Calculated properties

With r2SCAN, we obtain for Au1 Ba2 Pd1 [P4/mmm, no. 123] a mean atomic volume of 30.2 Å^3/atom.
With r²SCAN+rVV10, we obtain for C16H24Cl6N2Pt [P-1, no. 2] a mean atomic volume of 10.8 Å^3/atom.
Calculations on Ba2 Pt2 Sb1 [C2/c, no. 15] with r²SCAN+rVV10 yield a mean atomic volume of 26.8 Å^3/atom.
With r2SCAN, we obtain for Fe2 P2 Ra1 [I4/mmm, no. 139] a mean atomic volume of 20.2 Å^3/atom.